formula & symmetry & case & theory & remark & result \\
\hline
Pb2ZrTiO6 & Amm2 & -0.75% biaxial strain in the (001) plane & DFT-PBE & doubtful & cell parameter along the c axis 9.217 Å \\
CdFeCs₂C₆N₆ & Fm3̄m & (001)-plane biaxial strain: +1.2% & DFT-PBE & - & total energy per atom referenced to zero strain 1.361 meV per atom; average in-plane stress (σxx + σyy)/2 (tensile > 0) 0.975 GPa \\